Within HSE06@PBE, the (010) surface of HfZrO4 in P21/m (3.6 Å film) is found to have a theoretical bandgap energy of 5.55 eV.